First-principles data

## La<sub>5</sub>O<sub>2</sub>NS<sub>4</sub> (P2<sub>1</sub>/m), element: S
BSE on r2SCAN results
depth of the S K edge's first peak under the conduction band by the Bethe-Salpeter equation: -2.0 eV
linear dichroism of the S K edge: 0.07 Mb

## HgZn2S3 (Fdd2), element: S, site: S2
BSE on r2SCAN results
depth of the S K edge's first peak under the conduction band by the Bethe-Salpeter equation: -0.5 eV
linear dichroism of the S K edge: 0.03 Mb